DFT results

formula	symmetry	case	method	remark	result
CaCuAs	#194	p-type conduction	HSE06+SOC	-	thermopower S with 1e+18 carriers/cm³ at 600 K 341 uV/K; thermopower S with 1e+19 carriers/cm³ at 600 K 237 uV/K; thermopower S with 1e+20 carriers/cm³ at 600 K 106 uV/K
Li<sub>2</sub>CdGeO<sub>4</sub>	#31	conduction electrons	HSE06+SOC	-	thermopower S with 1e+18 carriers/cm³ at 600 K -458 uV/K; thermopower S with 1e+19 carriers/cm³ at 600 K -264 uV/K; thermopower S with 1e+20 carriers/cm³ at 600 K -100 uV/K
SrCuNb<sub>2</sub>O<sub>6</sub>F	#119	conduction electrons	r2SCAN+SOC	The undoped crystal's own electrons and holes change the coefficient by 10 μV/K or more up to 10¹⁹ per cm³ at 300 K, up to 10²⁰ at 600 K and up to 10²⁰ at 900 K, and the second set's often at heavier doping and lower temperature too. Those values hang on the gap, and on giving electrons and holes the same relaxation time. r2SCAN usually makes a gap too narrow. HSE06 gives these bands a gap of 1.28 eV	thermopower S with 1e+18 carriers/cm³ at 600 K -200 uV/K; thermopower S with 1e+19 carriers/cm³ at 600 K -199 uV/K; thermopower S with 1e+20 carriers/cm³ at 600 K -177 uV/K; thermopower S with 1e+21 carriers/cm³ at 600 K -48 uV/K
MgCdGe<sub>2</sub>P<sub>4</sub>	#82	conduction electrons	HSE06+SOC	-	thermopower S with 1e+18 carriers/cm³ at 600 K -628 uV/K; thermopower S with 1e+19 carriers/cm³ at 600 K -431 uV/K; thermopower S with 1e+20 carriers/cm³ at 600 K -244 uV/K; thermopower S with 1e+21 carriers/cm³ at 600 K -105 uV/K
hexagonal yttrium oxide sulfide	#164	conduction electrons	r2SCAN+SOC	-	thermopower S with 1e+18 carriers/cm³ at 600 K -597 uV/K; thermopower S with 1e+19 carriers/cm³ at 600 K -400 uV/K; thermopower S with 1e+20 carriers/cm³ at 600 K -210 uV/K; thermopower S with 1e+21 carriers/cm³ at 600 K -76 uV/K
matlockite-type bismuthyl iodide	-	p-type conduction	r2SCAN+SOC	-	thermopower S with 1e+18 carriers/cm³ at 600 K 771 uV/K; thermopower S with 1e+19 carriers/cm³ at 600 K 572 uV/K; thermopower S with 1e+20 carriers/cm³ at 600 K 375 uV/K; thermopower S with 1e+21 carriers/cm³ at 600 K 185 uV/K
Ba<sub>4</sub>VN<sub>4</sub>	#2	conduction electrons	HSE06+SOC	-	thermopower S with 1e+18 carriers/cm³ at 600 K -51 uV/K; thermopower S with 1e+19 carriers/cm³ at 600 K -272 uV/K; thermopower S with 1e+20 carriers/cm³ at 600 K -263 uV/K; thermopower S with 1e+21 carriers/cm³ at 600 K -98 uV/K
Cd<sub>5</sub>ZnO<sub>6</sub>	#12	p-type conduction	r2SCAN+SOC	The undoped crystal's own electrons and holes change the coefficient by 10 μV/K or more up to 10¹⁹ per cm³ at 300 K, up to 10²⁰ at 600 K and up to 10²⁰ at 900 K, and the second set's often at heavier doping and lower temperature too. Those values, of which some even have their sign reversed, hang on the gap, and on giving electrons and holes the same relaxation time. r2SCAN usually makes a gap too narrow. HSE06 gives these bands a gap of 1.02 eV	thermopower S with 1e+18 carriers/cm³ at 600 K -74 uV/K; thermopower S with 1e+19 carriers/cm³ at 600 K 8 uV/K; thermopower S with 1e+20 carriers/cm³ at 600 K 370 uV/K; thermopower S with 1e+21 carriers/cm³ at 600 K 237 uV/K
ZnGeN2	P21/c	holes	HSE06+SOC	-	thermopower S with 1e+18 carriers/cm³ at 600 K 707 uV/K; thermopower S with 1e+19 carriers/cm³ at 600 K 509 uV/K; thermopower S with 1e+20 carriers/cm³ at 600 K 313 uV/K; thermopower S with 1e+21 carriers/cm³ at 600 K 138 uV/K
Ca4BiAsO	I4mm	electrons	r2SCAN+SOC	-	thermopower S with 1e+18 carriers/cm³ at 600 K -462 uV/K; thermopower S with 1e+19 carriers/cm³ at 600 K -269 uV/K; thermopower S with 1e+20 carriers/cm³ at 600 K -115 uV/K; thermopower S with 1e+21 carriers/cm³ at 600 K -58 uV/K
Cu<sub>2</sub>MgS<sub>2</sub>	#164	conduction electrons	HSE06+SOC	-	thermopower S with 1e+18 carriers/cm³ at 600 K -376 uV/K; thermopower S with 1e+19 carriers/cm³ at 600 K -189 uV/K; thermopower S with 1e+20 carriers/cm³ at 600 K -62 uV/K
PtS2	R-3m	holes	r2SCAN+SOC	The undoped crystal's own electrons and holes change the coefficient by 10 μV/K or more up to 10¹⁸ per cm³ at 900 K, and the second set's often at heavier doping and lower temperature too. Those values hang on the gap, and on giving electrons and holes the same relaxation time. r2SCAN usually makes a gap too narrow. HSE06 gives these bands a gap of 1.77 eV	thermopower S with 1e+18 carriers/cm³ at 600 K 785 uV/K; thermopower S with 1e+19 carriers/cm³ at 600 K 587 uV/K; thermopower S with 1e+20 carriers/cm³ at 600 K 389 uV/K; thermopower S with 1e+21 carriers/cm³ at 600 K 193 uV/K
CuPSe4	C2/c	electrons	r2SCAN+SOC	The undoped crystal's own electrons and holes change the coefficient by 10 μV/K or more up to 10¹⁸ per cm³ at 600 K and up to 10¹⁹ at 900 K, and the second set's often at heavier doping and lower temperature too. Those values hang on the gap, and on giving electrons and holes the same relaxation time. r2SCAN usually makes a gap too narrow. HSE06 gives these bands a gap of 1.24 eV	thermopower S with 1e+18 carriers/cm³ at 600 K -607 uV/K; thermopower S with 1e+19 carriers/cm³ at 600 K -498 uV/K; thermopower S with 1e+20 carriers/cm³ at 600 K -302 uV/K; thermopower S with 1e+21 carriers/cm³ at 600 K -117 uV/K
Ba<sub>2</sub>BiScO<sub>5</sub>	#36	p-type conduction	r2SCAN+SOC	The holes are so heavy that they may hop rather than move in bands, which the calculation assumes	thermopower S with 1e+18 carriers/cm³ at 600 K 829 uV/K; thermopower S with 1e+19 carriers/cm³ at 600 K 630 uV/K; thermopower S with 1e+20 carriers/cm³ at 600 K 432 uV/K; thermopower S with 1e+21 carriers/cm³ at 600 K 232 uV/K
Cu2SiSe2S	Cmc21	holes	r2SCAN+SOC	The undoped crystal's own electrons and holes change the coefficient by 10 μV/K or more up to 10¹⁸ per cm³ at 900 K, and the second set's often at heavier doping and lower temperature too. Those values hang on the gap, and on giving electrons and holes the same relaxation time. r2SCAN usually makes a gap too narrow. HSE06 gives these bands a gap of 1.87 eV	thermopower S with 1e+18 carriers/cm³ at 600 K 622 uV/K; thermopower S with 1e+19 carriers/cm³ at 600 K 425 uV/K; thermopower S with 1e+20 carriers/cm³ at 600 K 236 uV/K; thermopower S with 1e+21 carriers/cm³ at 600 K 104 uV/K
KAsF6	R-3	holes	r2SCAN+SOC	The holes are so heavy that they may hop rather than move in bands, which the calculation assumes	thermopower S with 1e+18 carriers/cm³ at 600 K 868 uV/K; thermopower S with 1e+19 carriers/cm³ at 600 K 670 uV/K; thermopower S with 1e+20 carriers/cm³ at 600 K 472 uV/K; thermopower S with 1e+21 carriers/cm³ at 600 K 276 uV/K